HgTe, (110)-oriented film, ~7 Å thick, outermost Te replaced by S; DFT (PBE); average distance from each atom to its closest neighbor 2.656 Å; geometric thickness (center to center of the outermost atoms) 4.267 Å; nearest-neighbor distance between a substituted site and the rest of the film 2.598 Å
skippenite (Bi2Se2Te), 2D sheet, 1-layer; HSE06@PBE; E_vac − E_CBM 4.5 eV
Ag(001) slab, 12.2 Å thin film; WC; mean density of states in a window of roughly ±0.2 eV centred on E_F 0.276 states/eV per atom
AgLiCl2(10-10) slab in R-3m, 6.5 Å thin film; HSE06@PBE; computed VBM–CBM gap 2.7 eV